[PBEsol on HSE06 geometries] HfZrO₄ (space group #7), lanthanum incorporated on the zirconium sublattice adjacent to titanium incorporated on the hafnium sublattice, polar orthorhombic phase, Hf and Zr in alternate (001) planes, charge 0, spin 1/2, about C1 symmetry, nucleus: Hf with 7 O at 2.01 to 2.32 Å, 2.14 Å from the atom with the most spin (remark: a lower, rearranged state exists; the isotropic part lacks core polarization): isotropic hyperfine coupling constant of ¹⁷⁷Hf = -5.46 MHz, ¹⁷⁷Hf anisotropic hyperfine parameter b (A∥ = a + 2b) = 2.22 MHz
[PBEsol ΔSCF on r²SCAN+rVV10 geometries] amorphous SiO₂ with a surface OH density of 4.1 nm⁻², Ti atom (in I2Ti; bonded to 2 I, and to 2 O of the surface) of the adsorbed product of the step O-H* + O-TiI3* → (O)2TiI2* + HI (earlier: TiI4 binds at O-H and loses I as HI), areal coverage of 0.69 per square nanometer (remark: its lab check passed, but had no case like this; one small patch, and a learned potential made the glass; the surface is metastable, as it has a lower form; its calibration, in a metal, may not carry over; the product may have lower forms; less sure for a transition metal in a compound): Ti 2p3/2 BE (vs. E_vac of the adsorbate-free surface, one-point calibration to experiment) = 462.97 eV
[rev-vdW-DF2//r²SCAN+rVV10] fluorinated (101̄0)-oriented wurtzite ZnO, fluorine areal density 11.9×10¹⁴ cm⁻², ligand transfer F* + Si(CH3)3(OCH3) → OCH3* + SiF(CH3)3, which hands OCH3 to a top Zn atom (originally bonded to 4 F and 1 O), 1.34 nm² slab cell (remark: not checked against measurements; the surface is metastable, as it has a lower form): pre-reaction adsorption energy, negative for a bound state = -0.67 eV, reaction energy at infinite separation of both reactants and products = -0.47 eV, E(adsorbed products) − E(separated reactants) = -0.91 eV, desorption energy of the volatile product = 0.44 eV, reaction energy ΔE = E(separated products) − E(separated reactants), lowest-energy surface structure found = -0.59 eV
[HSE06] Ga_As near the HfO₂/GaAs(110) interface, 5.2 Å into the GaAs from interface 1, the upper (110) face of GaAs against HfO₂, site bonded to 4 Ga (remark: one site in one model; this method missed its lab check): (0/-1) charge transition level above the a-HfO₂ VBM = 3.89 eV, (0/-1) charge transition level below the CBM of amorphous HfO₂ = 1.67 eV, E(-1/-2) − EV, with EV of GaAs = 0.64 eV, thermodynamic transition level (-1/-2), energy below the conduction band edge of GaAs = 0.61 eV, (-1/-2) charge transition level above the a-HfO₂ VBM = 4.06 eV, (-1/-2) charge transition level below the CBM of amorphous HfO₂ = 1.49 eV
[rev-vdW-DF2//r²SCAN+rVV10] O₂ on the clean zb-ZnS(110) surface, non-dissociative adsorption, θ = 0.82 nm⁻² (remark: the same calculation in r2SCAN+rVV10 missed its lab check): adsorption energy, negative when adsorption is favourable = -0.14 eV
[rev-vdW-DF2] the reaction Rh(acac)(cod)* + O* → Rh(CH3C(O)CHC(CH2)O)(cod)* + OH* on Rh(211) precovered with 7.9 O per nm², 1.78 nm² cell, acac: acetylacetonate, cod: 1,5-cyclooctadiene (remark: this method missed its lab check on clean surfaces' barriers; the surface itself rearranges; the layer rearranges into a higher form than its reference, and a lower one may exist; the barrier may be too high, as the path starts above the reactants' lowest state): activation barrier from reactants adsorbed at infinite separation = 1.82 eV
[rev-vdW-DF2] bare Ag(111), ordered monolayer of the amine C8H19N (R-NH2 → RNH2*, R = octyl), 5.56 molecules per nm², 2 per cell (remark: this kind of calculation missed its lab check; such changes were mostly too negative; not every molecule is bonded to the surface): coating-induced work function change = -1.79 eV
[HISS] 2H-WSe₂, nitrogen incorporated on the selenium sublattice, total magnetic moment 1 μB for q = 0 and 0 μB for q = -1 (remark: from an extrapolated curve; such barriers missed their lab check, and real ones can be far lower): classical hole trapping barrier from configuration-coordinate potential energy curves, defect charge -1 before capture = 0.95 eV
[r²SCAN on HSE06 geometries] hexagonal La₂O₃, zirconium incorporated on the lanthanum sublattice, charge 0, spin 1/2, about Cs symmetry, nucleus: La with 7 O at 2.32 to 2.79 Å, 3.72 Å from the atom with the most spin (remark: hardly checked against measurements for such a metal; this charge is never the stable one; the isotropic part lacks core polarization): ¹³⁹La isotropic hyperfine coupling constant = 44.0 MHz, lanthanum-139 axial hyperfine parameter b (with A∥ = a + 2b) = -0.84 MHz
[r²SCAN+rVV10//rev-vdW-DF2] the reaction Ru(C2H5)Cp(CO)2* → Ru(C2H5)Cp(CO)* + CO* on Ru(10-15) precovered with 1.8 (Cp) per nm², 1.69 nm² cell (remark: the same calculation in rev-vdW-DF2 missed its lab check on clean surfaces' barriers): forward barrier Ea,fwd, referenced to the adsorbed reactant = 0.00 eV, transition-state energy relative to the gas-phase reactant = -3.55 eV
[r²SCAN with half a core hole] a-InGaZnO (In:Ga:Zn = 10:1:1), O atom (neighbours In at 2.05 Å (which has 6 O), In at 2.10 Å (5 O), In at 2.10 Å (5 O); 2.07 Å from the defect) at an O vacancy (charge +2; the missing O was bonded to 3 In; nearest metals In at 1.8 Å, In at 2.4 Å, In at 2.5 Å, In at 3.2 Å and In at 3.3 Å), broadened by 1 eV, energy scale aligned to the experimental peak of ZnO (remark: not checked against measurements; a learned potential made the glass): O K-edge absorption cross section at the 1st of 5 peaks = 1.00 Mb, peak absorption cross section at the oxygen K edge (2nd peak out of 5) = 1.01 Mb, O K-edge NEXAFS cross section at the 3rd of 5 maxima = 0.67 Mb, cross section at the 4th of 5 maxima in the O K-edge XANES = 0.66 Mb, cross section at the 5th of 5 maxima in the O K-edge XANES = 0.61 Mb
[r²SCAN+rVV10] bare monoclinic ZrO2(-111), surface O atom (bonded to 2 Zr, and to Al of the adsorbate; level with the adsorbate-free surface's top heavy atom) beside intact adsorbed AlMe2Cl, coverage 0.75 per nm²: distance from O to its nearest bonded Zr neighbour = 2.07 Å, O-Zr bond length (max) = 2.14 Å, length of the O-Al bond to the adsorbed species = 1.76 Å
[LAK with a full core hole on r²SCAN geometries] a-In-Ga-O (cation ratio In:Ga = 1:2), O atom (neighbours Ga at 1.89 Å (which has 5 O), Ga at 2.07 Å (5 O), In at 2.09 Å (5 O), In at 2.22 Å (6 O); 3.97 Å from the defect) at an O vacancy (charge +2; the missing O was bonded to 2 In and 1 Ga; nearest metals Ga at 2.1 Å, In at 2.4 Å, In at 2.7 Å, Ga at 3.0 Å and Ga at 3.4 Å), broadened by 1 eV, energy scale aligned to the experimental peak of ZnO (remark: such values missed their lab check; a learned potential made the glass): O K-edge absorption onset at a cross section of 0.25 Mb = 531.93 eV, centroid energy of the O K-edge absorption spectrum between 528 and 548 eV = 539.15 eV, O K-edge XANES peak energy (peak 1 of 4) = 534.5 eV, E_peak (O K-edge XAS, 2nd of 4 peaks) = 539.8 eV, E_peak (O K-edge absorption, peak 3 of 4) = 541.7 eV, O K-edge XANES peak energy (peak 4 of 4) = 546.7 eV
[r2SCAN] GaN (space group #186), Sn on Ga's site at the perfect basal screw dislocation, Burgers vector 1/3⟨11-20⟩, line along ⟨11-20⟩, core structure: shuffle set, in the middle of a six-membered ring, one defect per 12.7 Å of line (remark: this method missed its lab check in Si): binding energy to the dislocation in charge state +1 (positive = attractive) = 0.55 eV
[r²SCAN on r²SCAN+rVV10 geometries] AlN(0001), with three F for every four top Al atoms, C atom (bonded to 3 H and Al, and to Al of the surface) of intact adsorbed AlMe2Cl, coverage 1.00 per nm² (remark: the slab has an unscreened polarization field; at best metastable, as a reacted form is lower; a bond of the surface opens): net Bader charge of the carbon atom in the ground state = -1.18 e, Bader atomic charge q(C) in the core-hole final state, hole charge counted = -1.61 e, ΔN_Bader of the adsorbate (core-hole state minus ground state, overestimates charge transfer) = 0.18
[HSE06 on r²SCAN geometries] a-InGaZnO (In:Ga:Zn = 2:3:1), O atom (bonded to 2 Ga and 2 Zn; to 1 Ga and 2 Zn without the defect; 2.87 Å from the defect) at an O vacancy with one H 2.9 Å away (charge -1; as H on metal; the missing O was bonded to 2 In and 2 Ga; the metals nearest to the vacant site are Zn at 0.9 Å, In at 2.2 Å, In at 2.4 Å, Ga at 2.6 Å and Zn at 3.4 Å) (remark: such values missed their lab check; a learned potential made the glass; metals trap two of the electrons, and in HSE06 such forms are almost never as stable as charge +1): ¹⁷O NMR quadrupolar coupling parameter C_Q = -3.74 MHz
[r²SCAN molecular dynamics] initially bare Si(100), with buckled dimers (p(2×2)), after adding 13.5 F per nm², one impact of a neutral 25 eV Xe atom, incident along the normal, aimed at a point 0.1 Å from the highest Si atom, on a line that passes 1.30 Å from F 0.8 Å above the top and 1.50 Å from F 0.6 Å above the top, slab at 0 K, depths below the host's highest atom, negative above it (remark: one trajectory, not a mean): lattice kinetic energy of the slab at time 592.7 fs = 3.91 eV
[RPBE//r²SCAN+rVV10] amorphous HfOF₂, reaction HfI* + 3 F* → Hf vacancy + HfF3I(g) at a top Hf atom (originally bonded to 6 F), 1.39 nm² slab cell (remark: not checked against measurements; one site of one small amorphous model): E_des of the etch product = 0.62 eV
[BEEF-vdW on rev-vdW-DF2 geometries] adsorbate-free Mo(110) surface, ordered monolayer of the carboxylic acid C7H5F9O2 (R-COOH → RCOO* + ½ H2, R = 1H,1H,2H,2H-perfluorohexyl), 2.86 molecules per square nanometre, with 1 in the computational cell (remark: not checked against measurements; a carboxylate has bent over, and binds through its carbon too): ΔE_rxn per molecule (vs uncoated surface + gas, negative if favourable) = -2.21 eV
[RPBE//rev-vdW-DF2] reaction CH3* → CH2* + H* on Si-terminated Mo3Si(110) precovered with 7.4 CH3 per nm², slab cell with a surface area of 1.35 nm² (remark: not checked against measurements; the layer rearranges into a lower form than its reference; the layer has a lower arrangement that the search missed): reaction energy for separately adsorbed reactants and products = 0.41 eV
[RPBE//r²SCAN+rVV10] diamond(111), with one H on each top C atom, etch step (*C)3CH + I(g) → (*C)3C• + HI(g) (I• taking H), 0.88 nm² cell (remark: not checked against measurements; the gas has taken charge in one state, which semilocal DFT tends to put too low; without the halogen atom's spin-orbit coupling): pre-reaction adsorption energy, negative for a bound state = -0.52 eV
[PBEsol] Cu (space group #225), randomly placed Mo atoms on Cu sites, 5.8 for every 100 sites of the host lattice, starting from ferromagnetic order (remark: relaxed without spin): approximate percentage of the projected density of states at EF on Cu atoms = 71 %, approximate percentage of the projected density of states at EF on Mo atoms = 29 %
[PBEsol on rescaled r²SCAN geometries] NbSi₂ (space group #180), interstitial carbon (Cᵢ) diffusion (remark: not checked against measurements): 3D migration energy barrier Em without zero-point correction = 1.14 eV, 3D diffusion barrier with r2SCAN zero-point correction = 1.13 eV
[r2SCAN] a-In-Zn-O (cation ratio In:Zn = 1:5), O atom (bonded to 1 In and 3 Zn; 3.07 Å from the defect) at an O vacancy holding one H (charge +1; as H on metal; the missing O was bonded to 1 In and 3 Zn; nearest metals Zn at 2.0 Å, Zn at 2.2 Å, In at 2.6 Å, Zn at 2.7 Å and Zn at 3.2 Å) (remark: such values missed their lab check; a learned potential made the glass): ¹⁷O NMR quadrupolar coupling parameter C_Q = 2.32 MHz, EFG tensor asymmetry = 0.64